GGA-PBE predicts that cubic Ru3Rh [Pm-3m, #221] ((110) in-plane biaxial strain of +3%) has a DOS within ~0.2 eV of EF of 1.117 states/eV per atom, an average Fermi velocity of 5.496 10⁵ m/s, a ΔE vs. the undeformed cell of 47.34 meV atom⁻¹ and an average of the two in-plane principal stresses (tension taken as positive) of 16.93 GPa.